Simulation summary

ZrWMo in Imma was studied in DFT-r2SCAN, where its field gradient Vzz (Zr) equals 0.64 ×10²¹ V/m², its field gradient's asymmetry (Zr) equals 0.97, its quadrupole coupling size (Zr) equals 2.72 MHz, its highest NQR line (Zr) equals 0.723 MHz, its field gradient Vzz (W) equals -6.79 ×10²¹ V/m² and its field gradient's asymmetry (W) equals 0.20. Within r2SCAN+rVV10, Y3InP in Pnma is found to have a mean Bader basin volume (Y) of 19.4 Å³, a mean Bader basin volume (In) of 45.2 Å³ and a mean Bader basin volume (P) of 30.7 Å³. monoclinic Mg2CrWO6 in No. 14 was studied in r2SCAN+U, where its electron effective mass equals 1.10 m_e. Within DFT-r2SCAN, monoclinic AgNb3O8 in No. 8 is found to have an electron mass (along b) of 0.69 m_e, an electron mass (at 12° from c) of 1.2 m_e and an electron mass (at 12° from the normal to the bc plane) of 5.7 m_e. Within DFT-r2SCAN, tetragonal Ba2GaO3F in No. 129 is found to have a bulk over shear modulus of 2.15, a longitudinal sound speed of 4.97 km/s, a transverse sound speed of 2.66 km/s, a mean sound speed of 2.97 km/s, a Debye temperature of 354 K and a minimum lattice thermal conductivity of 0.91 W/(m K). Within r2SCAN+rVV10, monoclinic C2H6ClCuSe in No. 14 is found to have an elastic constant (C44) of 11.8 GPa, an elastic constant (C55) of 6.7 GPa, an elastic constant (C66) of 8.3 GPa, an elastic constant (C15) of 1.9 GPa, an elastic constant (C25) of 0.2 GPa and an elastic constant (C35) of 5.6 GPa. monoclinic Sr2Cu2Sn in No. 15 was studied in DFT-r2SCAN, where its width of hyperbolic range equals 0.00 eV and its mean interband ε2 from 800 to 2500 nm equals 37. Within DFT-HSE06, triclinic C13H16Ru in No. 2 is found to have a calculated least direct gap of 4.26 eV and a calculated band gap with spin-orbit coupling of 4.18 eV.